Calculations on Pb₃SiO₈ [Immm] with r²SCAN yield a calculated band gap Eg of 0.00 eV. Calculations on barium molybdenum sulfide (BaMoS₄) [I4₁/a] with HSE06@PBE yield a calculated band gap Eg of 2.04 eV. With DD-r²SCANH, we obtain for cesium gallium telluride (CsGaTe₂) [C2/c] (fixed CsGaSe₂ cell) a calculated band gap Eg of 2.28 eV. With r²SCAN+SOC, we obtain for Ga3AlBSb5 [R3m] a calculated band gap Eg of 0.00 eV. With AM05, we obtain for MgZn3Se4 [P-4m2] a calculated band gap Eg of 1.54 eV. With DSH, we obtain for Ba₂Ag₂S₂Se [C2/m] ((001) plane strained biaxially by -1.5%) a calculated band gap Eg of 2.49 eV. With PBEsol, we obtain for intermetallic Ti₂TaSn [Cmcm] a calculated band gap Eg of 0.00 eV. Calculations on intermetallic TaTiWMo [F-43m] with TM yield a calculated band gap Eg of 0.00 eV.